Simulation summary

According to DD-RSH-CAM, vanadium (V, which isn't a vacancy) on Zr's site in ZrSiO4 in I41/amd has a distance from the V atom to its nearest neighbour, O (charge -2) of 2.16 Å, a displacement of the V atom from the lattice site (charge -2) of 0.30 Å, a distance from the V atom to its nearest neighbour, O (charge -3) of 2.15 Å and a displacement of the V atom from the lattice site (charge -3) of 0.30 Å.
According to HSE, vanadium substituting for Ti in tetragonal BaO₃Ti in P4mm (remark: the perfect host is probably unstable at 0 K) has a distance from the V atom to its nearest neighbour, O (charge -2) of 2.10 Å and a displacement of the V atom from the lattice site (charge -2) of 0.12 Å.